Calculated properties

1. InSrN, (100) thin film, film thickness ~10 Å, plane indexed on the ordered lattice, Li replacing the outermost In atoms: r2SCAN density of states within about 0.2 eV of the Fermi energy 0.621 states/eV per atom